{"compound": "amorphous HfO2 with 6.7 OH groups/nm²", "system": "surface Hf atom (bonded to 7 O, and to Si of the adsorbate; 3.3 Å below the adsorbate-free surface's top heavy atom) beside intact adsorbed SiH2, θ = 0.84 nm⁻²", "method": "r2SCAN ΔSCF on r2SCAN+rVV10 geometries", "remark": "its lab check passed, but had no case like this; one small patch, and a learned potential made the glass; at best metastable, as a reacted form is lower; a bond of the surface opens; less sure for a transition metal in a compound", "Hf 4f7/2 core-level shift with respect to the substrate line [eV]": -0.57, "Hf 4f7/2 XPS shift due to initial-state effects, measured from the substrate's own peak [eV]": -0.26, "final-state term of ΔEB(Hf 4f7/2) relative to the substrate peak [eV]": -0.31}